[PBE0-D3(BJ)] gas-phase reaction BMe2(SiH3) → BMe(SiH3) + Me: initial-state B-C bond length for the ligand that is lost = 1.560 Å, summed Wiberg-Mayer bond order to the departing ligand = 1.07, relaxed bond force constant k_relaxed for the bond that dissociates = 369 N/m, net Bader charge on the leaving group in the reactant = -0.66 e, vertical electronic dissociation energy (unrelaxed fragments) = 479 kJ/mol
[PBE0-D3(BJ)] the gas-phase reaction BMe2Cl → BMeCl + Me: initial-state B-C bond length for the ligand that is lost = 1.557 Å, summed Wiberg-Mayer bond order to the departing ligand = 1.04, relaxed bond force constant k_relaxed for the bond that dissociates = 382 N/m, net Bader charge on the leaving group in the reactant = -0.64 e, vertical electronic dissociation energy (unrelaxed fragments) = 489 kJ/mol